Simulation summary

| Crystal | Symmetry | Case | Theory | (110) out-of-plane strain [%] |
|---|---|---|---|---|
| CoNb2 | I4/mcm, No. 140 | ε_biax = -3% in the (110) plane | r²SCAN | 3.793 |
| chalcopyrite As2MgSi | - | ε_biax = -2% in the (110) plane | r²SCAN | 1.766 |
| GeO4Ti | I-4m2, No. 119 | ε_biax = -3.6% in the (110) plane | r²SCAN | 3.781 |
| GeSe2 | I-42d, No. 122 | ε_biax = +3% in the (110) plane | r²SCAN | -2.735 |
| Ag8Al | I4/mmm | -1.5% biaxial strain in the (110) plane | r²SCAN | 2.178 |
| ordered TaSi1.5Ge0.5C2 | I-4m2, No. 119 | ε_biax = -1.5% in the (110) plane | r²SCAN | 1.640 |
| TlSe-type In0.5Ga0.5Te | - | ε_biax = -1% in the (110) plane | r²SCAN | 0.765 |
| In2LiSbTe2 | I-4m2, No. 119 | ε_biax = -0.75% in the (110) plane | HSE | 0.776 |
| B2Co2Ta | I4/mmm, No. 139 | ε_biax = -0.75% in the (110) plane | r²SCAN | 0.391 |
| GeS2 | I-42d, No. 122 | ε_biax = -1.2% in the (110) plane | HSE | 1.139 |
| Ag2YZn2 | I4/mmm, No. 139 | ε_biax = -2.4% in the (110) plane | r²SCAN | 2.226 |
| chalcopyrite CuGaSe2 | I-42d, No. 122 | ε_biax = +2.25% in the (110) plane | r²SCAN | -1.523 |
| alpha-CuInSe2 | - | ε_biax = +0.8% in the (110) plane | r²SCAN | -0.678 |
| ordered Mg0.5Cd0.25Zn0.25Se | P-4m2, No. 115 | ε_biax = -2% in the (110) plane | r²SCAN | 2.619 |
| ordered ZrSiTe0.5Se0.5 | P4mm, No. 99 | ε_biax = -1% in the (110) plane | r²SCAN | 0.310 |
| AlLaLi2O4 | I-42m, No. 121 | ε_biax = +2.4% in the (110) plane | r²SCAN | -2.078 |
| InRh2Zn | P4/mmm, No. 123 | ε_biax = +1% in the (110) plane | r²SCAN | -0.802 |
| chalcopyrite AlCuS2 | - | ε_biax = -3% in the (110) plane | HSE | 2.530 |
| ordered AlP0.4As0.6 | I-4m2, No. 119 | ε_biax = -1% in the (110) plane | r²SCAN | 0.947 |
| CoFe2Ni2Pt | P4mm, No. 99 | ε_biax = -1.6% in the (110) plane | r²SCAN | 2.535 |
| Ni3Sn | I4/mmm | -3% biaxial strain in the (110) plane | r²SCAN | 3.958 |
| As2La2O2PdZn | P-4m2, No. 115 | ε_biax = +1.6% in the (110) plane | r²SCAN | -1.287 |
| Ir2RhV | P4/mmm, No. 123 | ε_biax = +2% in the (110) plane | r²SCAN | -0.967 |
| O2TeY2 | I4/mmm, No. 139 | ε_biax = -0.8% in the (110) plane | GGA-PBEsol | 0.426 |
| AcAgOSe | P4/nmm | +1% biaxial strain in the (110) plane | r²SCAN | -0.729 |
| Al4FeMn3 | P4/mmm, No. 123 | ε_biax = -1.5% in the (110) plane | GGA-PBEsol | 1.119 |
| ScGaAlN3 | I4mm | +3% biaxial strain in the (110) plane | HSE | -2.231 |
| Y3Ru2In | P4/mmm | -1% biaxial strain in the (110) plane | r²SCAN | 0.910 |
| Nb4Ta3 | I4/mmm, No. 139 | ε_biax = +1.5% in the (110) plane | r²SCAN | -2.156 |
| HfO4Sn | I-4m2, No. 119 | ε_biax = -0.8% in the (110) plane | r²SCAN | 0.978 |
| Al3As2P | I-4m2, No. 119 | ε_biax = +0.8% in the (110) plane | r²SCAN | -0.773 |
| Al2Sc3Zn | P4/mmm, No. 123 | ε_biax = +1.5% in the (110) plane | r²SCAN | -0.579 |